Simulation summary

The band of the Hf-O stretch of OH bonded to Hf (mixed with the motion of the slab's own bonds; the highest in wavenumber of 3 such; one mode per cell) at the reacting site before the step Hf-O-H* + GaMe3 → Hf-O-GaMe2* + CH4 (earlier: HfCl4 binds at O-H and loses Cl as HCl, then H2O replaces the grafted group's Cl with OH, releasing HCl (three times)) on OH-terminated α-cristobalite SiO<sub>2</sub>(101) with 4.9 single Si-OH groups per nm² (1.6 nm² surface cell) was studied in rev-vdW-DF2, where its mean length of the stretching bonds equals 1.925 Å.

Within r2SCAN+rVV10, initially clean Rh(100) after adsorption of 0.9 S atoms per nm² (1.15 nm² supercell) (remark: from a provisional projection; its electronic state is in doubt) is found to have a mean ICOHP of the intact back bonds to Rh before the modification (surface Rh bonded to 1 S of the added atoms) of -1.33 eV and a mean ICOHP of the intact back bonds to Rh after the modification (surface Rh bonded to 1 S of the added atoms) of -1.19 eV.